Computed values

Compound & Symmetry & System & Functional & Remark & Result \\
\hline
CdMg$_3$Te$_4$ & #215 & substitutional Sb impurity at the Cd site, ordered alloy, chemical potentials referenced to the elemental phases & HSE & not checked against measurements & defect formation energy E^f for a mid-gap Fermi level 2.31 eV; favoured charge state with the Fermi energy at the middle of the band gap 1 e; charge-state +2 formation energy (E$_F$ at the VB maximum) 0.71 eV; charge-state +1 formation energy (E$_F$ at the VB maximum) 0.93 eV; charge-state 0 formation energy (E$_F$ at the VB maximum) 2.62 eV; charge-state -1 formation energy (E$_F$ at the VB maximum) 4.74 eV \\
tetragonal germania & - & substitutional vanadium impurity at the Ge site, chemical potentials referenced to the elemental phases & rev-vdW-DF2 with HSE06 band edges & not checked against measurements & defect formation energy E^f for a mid-gap Fermi level -2.15 eV; favoured charge state with the Fermi energy at the middle of the band gap 0.00 e \\
rhombohedral YOF & R-3m & interstitial Li, with the pure elements as reservoirs & HSE & a lower state may be missing; not checked against measurements & defect formation energy E^f for a mid-gap Fermi level -0.45 eV; favoured charge state with the Fermi energy at the middle of the band gap 1 e; charge-state +1 formation energy (E$_F$ at the VB maximum) -3.77 eV \\
normal spinel magnesium aluminate & - & substitutional Nb impurity at the Al site, chemical potentials referenced to the elemental phases & r2SCAN with HSE06 band edges & not checked against measurements & defect formation energy E^f for a mid-gap Fermi level 3.12 eV; favoured charge state with the Fermi energy at the middle of the band gap 1 e \\
alpha-bismuth telluride & - & As interstitial, chemical potentials referenced to the elemental phases & HSE & a lower state may be missing; not checked against measurements & defect formation energy E^f for a mid-gap Fermi level 1.70 eV; charge-state +3 formation energy (E$_F$ at the VB maximum) 0.40 eV \\
InAl3As4 & P-43m & Ba on Al's site, an ordered alloy, with the pure elements as reservoirs & HSE & not checked against measurements & defect formation energy E^f for a mid-gap Fermi level 1.53 eV; favoured charge state with the Fermi energy at the middle of the band gap -1 e; charge-state +1 formation energy (E$_F$ at the VB maximum) 1.57 eV; charge-state 0 formation energy (E$_F$ at the VB maximum) 1.80 eV; charge-state -1 formation energy (E$_F$ at the VB maximum) 2.61 eV \\
rock salt lead selenide & #225 & substitutional Fe impurity at the Pb site, chemical potentials referenced to the elemental phases & rev-vdW-DF2 with HSE06 band edges & not checked against measurements & defect formation energy E^f for a mid-gap Fermi level 1.94 eV; favoured charge state with the Fermi energy at the middle of the band gap 0.00 e \\
ferroelectric lithium tantalate & #161 & substitutional Sr impurity at the Ta site, chemical potentials referenced to the elemental phases & r2SCAN with HSE06 band edges & not converged with the cell's size; not checked against measurements & defect formation energy E^f for a mid-gap Fermi level 5.91 eV; favoured charge state with the Fermi energy at the middle of the band gap -3 e \\
Zn$_7$MgSe$_8$ & #216 & substitutional Y impurity at the Mg site, ordered alloy, chemical potentials referenced to the elemental phases & HSE & a hybrid suits this metal reservoir poorly; not checked against measurements & defect formation energy E^f for a mid-gap Fermi level -0.81 eV; favoured charge state with the Fermi energy at the middle of the band gap 1 e; charge-state +1 formation energy (E$_F$ at the VB maximum) -2.06 eV \\
orthorhombic antimony triselenide & #62 & substitutional B impurity at the Se site, at the 4c position, 5 × Sb at ⟨d⟩ = 3.00 Å, Δμ = 0 for every species exchanged, relative to its elemental phase & rev-vdW-DF2 with HSE06 band edges & not checked against measurements & defect formation energy E^f for a mid-gap Fermi level 1.92 eV; favoured charge state with the Fermi energy at the middle of the band gap 3 e \\
Al$_3$GaP$_4$ & #215 & Na interstitial, ordered alloy, chemical potentials referenced to the elemental phases & HSE & a lower state may be missing; not checked against measurements & defect formation energy E^f for a mid-gap Fermi level 1.18 eV; favoured charge state with the Fermi energy at the middle of the band gap 1 e; charge-state +1 formation energy (E$_F$ at the VB maximum) 0.02 eV \\
paraguanajuatite (bismuth(III) selenide) & - & substitutional Sb impurity at the Bi site, chemical potentials referenced to the elemental phases & r2SCAN+rVV10 with HSE06 band edges & not checked against measurements & defect formation energy E^f for a mid-gap Fermi level 0.41 eV; favoured charge state with the Fermi energy at the middle of the band gap 0.00 e \\